Simulation summary

monoclinic Ba2SrSn3O9 (P2/m, #10), lattice parameters set to Ba2SrTi3O9 values; HSEsol; calculated smallest direct gap: 4.840 eV
tetragonal ordered Ga0.5Al0.5Sb (P-4m2, #115); GGA-PBE; calculated smallest direct gap: 0.343 eV
tetragonal ordered AlP0.6As0.4 (I-4m2, #119); GGA-PBE; calculated smallest direct gap: 1.575 eV
tetragonal CaPbTi2O6 (P4mm, #99), uniaxial strain ∥ [110]: +1.5%; r2SCAN meta-GGA; calculated smallest direct gap: 2.719 eV
rhombohedral Na2TiMoO6 (R3, #146); HSE06 hybrid DFT; calculated smallest direct gap: 3.262 eV
orthorhombic In2AlAs2Sb (Imm2, #44); HSE06 hybrid DFT; calculated smallest direct gap: 0.795 eV
Al8Se5S3 (Cm); HSE06@PBE; calculated smallest direct gap: 2.149 eV
cubic CsBaI3 (Pm-3m, #221), lattice parameters set to CsPbI3 values; GGA-PBEsol; calculated smallest direct gap: 3.683 eV